First-principles data

Q: What does r2SCAN+rVV10 give for a C atom (bonded to 2 F and C) of intact adsorbed hexafluorobutadiene on bare monoclinic HfO2(001) (coverage 0.95 per nm²) (remark: the surface is metastable, as it has a lower form; at best metastable, as a reacted form is lower; a bond of the surface opens)?
A: The C–F bond length is 1.30 Å, the bond distance R(C–C) is 1.33 Å and the vertical distance above the highest heavy atom of the adsorbate-free surface is 3.1 Å.